First-principles data

Calculations on the (11-20) BaHfO2 surface (#160) (7.3 Å film) with PBEsol yield a density of states within about 0.2 eV of the Fermi level of 0.671 states/eV per atom.